First-principles data

Formula  Symmetry  System  Method  Remark  Result
isolated neutral Ni–Pt atom pair  -  lowest electronic state found, relative to the separated-atom limit  scalar-relativistic LDA  not checked against measurements  interaction energy at a separation of 0.35 Å 7689.9 eV; interaction energy at a separation of 0.4 Å 5205.2 eV; interaction energy at a separation of 0.45 Å 3650.6 eV; interaction energy at a separation of 0.5 Å 2625.4 eV; interaction energy at a separation of 0.6 Å 1391.1 eV; interaction energy at a separation of 0.7 Å 753.0 eV
bare Ru(0001)  -  reaction Ru(tmm)(CO)3 → Ru(tmm)(CO)2* + CO* (Ru(tmm)(CO)3 = tricarbonyl(trimethylenemethane)ruthenium) at a full inhibitor layer of benzotriazole (bound by benzotriazole → C6H5N3*; 1.9 per nm²), 1.57 nm² cell, gas at 10 Pa  transition-state theory on rev-vdW-DF2//r2SCAN+rVV10  not checked against measurements; from a constrained structure, not a true saddle; the inhibitors move aside, over an unknown barrier; with estimated vibrations  log10(k_rev/s⁻¹) at 250 °C 8.4; decadic logarithm of the reaction probability per incident molecule at 250 °C 0.0
diffusion of the Mo self-interstitial along the coincidence interface of tetragonal MoSi2(110) with β-Si3N4(0001)  -  domain-matched at 3:1 surface unit cells, 29.9° twist, Si3N4 carrying strains of 3.1% and 2.8%  PBEsol  the same calculation in r2SCAN missed its lab check; an idealized interface; metastable, as the host can rebuild around the defect; a path might leave an antisite behind  barrier height for diffusive migration along [-111] 2.71 eV; Em in the plane, perpendicular to [-111] 2.71 eV; migration barrier along the easiest direction, referenced to bulk 1.48 eV; migration barrier in the easiest direction minus the bulk's, plus the segregation energy -5.70 eV
Rh atom inserted into amorphous Ru37Ta37N26  -  seeded in the largest open-volume sites and relaxed, site-averaged  PBEsol on r2SCAN geometries  the same calculation in r2SCAN missed its lab check; a learned potential made the glass; some hops end in hardly any well; single hops understate the barrier to diffusion  smallest single-jump activation barrier 1.32 eV; dissolution energy at the saddle point of the lowest-barrier hop, relative to bulk Rh 1.92 eV
cyclo[CH(SiI)CHCHCHCH] ring adsorbed on Si-terminated PtSi(011) (b < a < c setting)  -  -  rev-vdW-DF2  this method missed its lab check; some starts fell apart, so it may be short-lived  energy of formation from HI(g), SiH4(g), CH4(g) and H2(g) 3.14 eV
reaction Ni(tmeda)Cl2(g) + 5 SiH2I2(g) → NiSi2(s) + tmeda(g) + 1/2 SiCl4(g) + 5/2 SiI4(g) + 5 H2(g)  -  tmeda: tetramethylethylenediamine  rev-vdW-DF2  this method missed its lab check, putting depositions too far uphill  electronic energy change of the reaction, ΔE -2.35 eV; Gibbs free energy change at 200 °C for gaseous reactants and products each at 1 bar -3.84 eV; Gibbs free energy change at 300 °C for gaseous reactants and products each at 1 bar -4.10 eV; Gibbs free energy change at 400 °C for gaseous reactants and products each at 1 bar -4.36 eV
monoclinic ZrO2  P2_1/c  Mo dopant on a Zr site (Mo_Zr), spin state with total moment 2 μB for defect charge 0 and 3 μB for defect charge -1  DD-r2SCAN  the host also self-traps holes; such values missed their lab check  luminescence band width at 0 K for capture of a hole by the defect with charge -1 0.51 eV
amorphous mixed oxide of indium, gallium and zinc in the atomic proportions 3:1:1  -  In atom (bonded to 5 O at 2.06 to 2.17 Å), quenched sample no. 4, free of defects  r2SCAN  such values missed their lab check, which had only other elements; a learned potential made the glass  ¹¹⁵In nuclear quadrupole coupling constant (C_Q) 132 MHz; quadrupolar asymmetry 0.42
α-Al2O3  -  F dopant on an O site (F_O), q = -1, F relaxed off-site to a vacancy–interstitial-like geometry, no electron–phonon scattering, isotropic average  HSE06 (partly with r2SCAN force constants) + T-matrix and Boltzmann transport  the same calculation in r2SCAN missed its lab check on dopants that give free carriers; the defect's scattering is probably a little low  kL (300 K, defect conc. 1e17 cm⁻³) 37.3 W/(m K); 300 K lattice thermal conductivity at a defect density of 1E18 cm-3 37.1 W/(m K); phononic thermal conductivity at room temperature with 1 × 10¹⁹ defects per cubic centimetre 35.1 W/(m K); lattice thermal conductivity (LTC) with 1 × 10^20 defects/cm^3 at room temperature 25.0 W/(m K); κL at room temperature with 1 × 10²¹ defects/cm³ 10.6 W/(m K)
bare C54-TiSi2(001)  -  F atom (bonded to Ti of the surface) of reacted WF6 (split into F4W (on Si and Ti), F (on Si and Ti) and F (on Ti)), coverage 0.64 per nm²  RPBE ΔSCF on r2SCAN+rVV10 geometries  not checked against measurements; the thin slab distorts; the surface is metastable, as it has a lower form; other products may be lower  F 1s binding energy shift relative to F bonded to W in gas-phase WF6 (work function of the adsorbate-free surface added) -5.83 eV
monoclinic HfO2  P21/c  interstitial Li, charge +1  PBEsol  -  Li–Hf distance to the 2nd nearest Hf atom 2.57 Å; Li–Hf stretching force constant for the 2nd nearest Hf atom 4.4 eV/Å²
Cu(111) (clean surface)  -  I atom (bonded to 3 Cu of the surface; one of 4 alike) of reacted GeI4 (split into GeI (on Cu) and 3 × I (on Cu)), adsorption density 1.14 nm⁻²  PBEsol ΔSCF on r2SCAN+rVV10 geometries  its lab check passed, but had no case like this; other products may be lower  BE(I 3d5/2) relative to the Fermi edge with single-line experimental calibration 619.39 eV
dimerized Si(100)-(2×1) slab bearing one NH2 per dimer along one side of the row and one H per dimer along the other  -  reaction Si-H* + aniline → Si-NHPh* + H2, simulation cell cross-section 1.18 nm²  optB88-vdW//r2SCAN+rVV10  r2SCAN+rVV10 missed its lab check on barriers  barrier height measured from the adsorbed state 1.98 eV; ΔETS (vs. separated reactants) 1.21 eV
Br⁻ + BBrI⁺ ion-pair channel of gas-phase BBr2I under electron impact  -  -  B2GP-PLYP-D3(BJ)//ωB97X-D3(BJ)  not checked against measurements  0 K thermochemical threshold energy 7.80 eV
gaseous HfEt(NMe2)2  -  name: bis(dimethylamido)(ethyl)hafnium  r2SCAN-D4//ωB97X-D3(BJ)  not checked against measurements; more diffuse functions might bind the anion more  EA_ad 0.14 eV; anion vertical electron detachment energy (VEDE) 0.16 eV
Cl⁻ + PtOCl⁺ ion-pair channel of gas-phase PtOCl2 under electron impact  -  -  r2SCAN-D4//ωB97X-D3(BJ)  not checked against measurements; a ground state's spin is unsure  0 K thermochemical threshold energy 9.20 eV
reaction Ru(acac)2(CO)2* → Ru(acac)(CO)2* + acac* on Ru/Si-terminated CsCl-type RuSi(110)  -  acac: acetylacetonate  optB88-vdW//rev-vdW-DF2  the same calculation in rev-vdW-DF2 missed its lab check; DFT didn't follow the whole path  activation energy from the adsorbed reactant 0.82 eV; ETS relative to the gas-phase reactant -0.25 eV
gas-phase ion-pair formation e⁻ + SH(OMe) → S(OMe)⁺ + H⁻ + e⁻  -  -  CCSD(T)//ωB97X-D3(BJ)  not checked against measurements  0 K thermochemical threshold energy 11.46 eV
gas-phase reaction ZnMe2(PMe3) → ZnMe2 + PMe3  -  -  PBE0-D3(BJ)  not checked against measurements  bond dissociation energy at 298 K (as an enthalpy) 31.1 kJ/mol; reaction entropy change at 298 K, 1 bar 121 J/(mol K)
proton bound to O at the 180° domain wall on (100) in tetragonal BaTiO3  -  epitaxially strained to SrTiO3 (a and b fixed), charge state q = +1, defect at fractional coordinates (0.5, 0.5, 0) of the non-polar parent cell, one defect per 65 Å² of wall  r2SCAN+rVV10  -  shortest H bond length at the most stable site at the domain wall 0.97 Å; net Bader charge of H at its preferred position at the wall 0.53 e; minimum H bond length in the lower-energy domain 0.97 Å; AIM charge of H (Bader partitioning) in the domain of lowest energy 0.53 e
zinc-blende GeSi  F-43m  Ga on Ge's site  DD-RSH-CAM  this method missed its lab check  maximum stable charge state 0.00 e; lower limit of the stable charge states -1 e
a-In-Zn-O (cation ratio In:Zn = 1:2)  -  O atom (neighbours Zn at 2.02 Å (which has 5 O), Zn at 2.13 Å (5 O), In at 2.17 Å (5 O), In at 2.19 Å (5 O); 2.45 Å from the defect) at an O vacancy (charge 0; the missing O was bonded to 2 In and 3 Zn; nearest metals Zn at 2.0 Å, In at 2.0 Å, Zn at 2.1 Å, In at 2.2 Å and Zn at 2.5 Å)  r2SCAN  such values missed their lab check; a learned potential made the glass; it may ionize in a larger cell; the sign means little, as η is near 1  ¹⁷O NMR quadrupolar coupling parameter C_Q 1.62 MHz; quadrupolar asymmetry 0.95
amorphous mixed oxide of indium, gallium and zinc in the atomic proportions 1:4:1  -  H on metal at an O vacancy holding one H (charge -1; with two electrons trapped on metals)  LAK on r2SCAN geometries  such values missed their lab check, which had only other elements; a learned potential made the glass; some sites may ionize in a larger cell; some sites include a lasting rearrangement of the glass; most sites are probably less stable than at charge +1  ²H C_Q magnitude (mean of 6 sites) 0.077 MHz; lowest absolute value of C_Q(²H) across 6 sites 0.062 MHz; maximum magnitude of the ²H quadrupolar coupling constant C_Q over 6 sites 0.090 MHz; standard deviation (1σ) of the magnitude of the ²H quadrupolar coupling constant C_Q over 6 sites 0.009 MHz
Al(CH3CH(CH2)CH3)3Br* → Al(CH3CH(CH2)CH3)3* + Br* on the Al-terminated γ-TiAl(110) surface  -  -  r2SCAN+rVV10//rev-vdW-DF2  this method puts whole depositions too far uphill; the slab's lower magnetic state isn't used  reaction energy relative to isolated adsorbed species, without coadsorbate interactions 0.00 eV
α-cristobalite SiO2(101) with 4.9 single silanols per nm²  -  surface O atom (bonded to Si, and to Al of the adsorbate; 0.3 Å below the adsorbate-free surface's top heavy atom) beside the adsorbed product of the step O-AlMe2* + H → O-AlMe(CH2)* + H2 (earlier: AlMe3 monomer binds at O-H and loses Me as CH4), coverage 0.61 per nm²  r2SCAN ΔSCF on r2SCAN+rVV10 geometries  its lab check passed, but had no case like this; the product may have lower forms  O 1s core-level binding energy (CLBE, from the surface's pre-adsorption vacuum level, aligned to one measured peak) 536.71 eV; oxygen 1s core-electron binding energy shift (ΔCEBE) from the same level in the substrate -1.26 eV; O 1s XPS shift due to initial-state effects, measured from the substrate's own peak -1.13 eV; final-state component of the O 1s CLS (referenced to the substrate line) -0.13 eV
gas-phase dissociative electron attachment e⁻ + tBuCOOH → (CH3)3CCO + OH⁻  -  parent molecule: pivalic acid  r2SCAN-D4//ωB97X-D3(BJ)  not checked against measurements  0 K thermochemical threshold energy 2.87 eV
perovskite-phase BaTiO3 with 2 yttrium substituted for titanium and 1 oxygen vacancy for every 8 formula units  -  minimum-energy configuration among those sampled, fully optimized, P1 symmetry, a ≤ b ≤ c in pseudocubic notation, monodomain, clamped-cell response at 0 K  PBEsol  the same calculation in r2SCAN+rVV10 missed its lab check  smallest principal value of the zero-frequency dielectric tensor 24.2; second-largest principal static dielectric constant 29.5; maximum principal static relative permittivity 30.6
amorphous mixed oxide of indium, gallium and zinc in the atomic proportions 2:1:1  -  O atom (bonded to 2 In and 1 Ga; 3.53 Å from the defect) at an O vacancy holding two H (charge +2; as one H on metal and a hydroxyl; the missing O was bonded to 2 Ga and 1 Zn; nearest metals Ga at 1.8 Å, Ga at 1.9 Å, Zn at 2.1 Å, Ga at 2.5 Å and Ga at 3.7 Å)  r2SCAN  such values missed their lab check; a learned potential made the glass  ¹⁷O NMR quadrupolar coupling parameter C_Q -2.93 MHz; quadrupolar asymmetry 0.57
otherwise H-covered Si0.75Ge0.25(001)-2×1, strained to the lattice of Si (−1.0%)  -  reaction Ge2H6(g) → GeH3* + GeH3* (dissociative adsorption) at the two atoms of one dimer (bare Si and bare Si), 2.36 nm² cell  r2SCAN+rVV10  one random arrangement of the alloy  ΔE_ZPE of adsorption, prior to reaction 0.01 eV; ΔZPE of reaction (separated reactants → product) 0.03 eV
3C-SiC crystal (F-43m) with 3.0×10²¹ aluminum atoms per cubic centimeter incorporated on 6.25% of its silicon sites  -  periodic dopants in the neutral charge state, lattice vectors of the r2SCAN-relaxed undoped host, spin-orbit effects omitted  HSE06 on r2SCAN geometries  this method missed its lab check  rigid-band optical mass of the undoped host at the same hole density 0.707 m₀; unscreened intraband plasma energy ħω_p of the dopant-free host with the Fermi level rigidly shifted to the same hole density 2.43 eV
wurtzite AlN alloyed with Sr and Si at 4.17% and 4.17% of the cation sites, respectively  -  stress-free, Al44Sr2Si2N48 SQS supercell, one configuration  HSE06  not checked against measurements  lattice constant a 3.130 Å; c lattice parameter 5.013 Å
a shorted capacitor of tetragonal (P4mm) BaTiO3 (001) between IrO2-ended SrIrO3(001) electrodes  -  17 cation planes thick, ending in BaO, cubic perovskite SrIrO3 strained to fit the film, abrupt single-domain model, planes counted from the interface that the polarization points away from  r2SCAN+rVV10  not checked against measurements  LDOS at EF (cation plane 7) 2.6e-07 per eV per cation; LDOS at EF (cation plane 8) 3.2e-07 per eV per cation; LDOS at EF (cation plane 9) 2.8e-08 per eV per cation; LDOS at EF (cation plane 10) 1.9e-06 per eV per cation; LDOS at EF (cation plane 11) 3.1e-07 per eV per cation; LDOS at EF (cation plane 12) 3.3e-05 per eV per cation